Calculated properties

Compound; Space group; Functional; Remark; Alloy formation enthalpy from the Pm-3m parent compounds PbNbO3 and SrNbO3 [meV per atom]
cubic SrPbNb2O6 (strontium lead niobium oxide); Fm-3m, No. 225; DFT (LDA); doubtful: it includes the strain energy of another functional's geometry; -0.021